Computed values

When Sn on the Ni site at the (011) twin boundary in MnP-type NiSi (1.51 solute atoms per nm²) is calculated with PBEsol (remark: not checked against measurements), the energy of segregation from the same kind of site in bulk NiSi to the most stable site (negative if bound) is -0.91 eV.